DFT results

## O8Si3Sn (space group P-4m2)
MACE-MPA-0 (machine-learned potential) results
remark: doubtful: the cell and its end members may not have kept one structure
mixing enthalpy with respect to Fd-3m SiO2 and Fd-3m SnO2: 41.31 meV per atom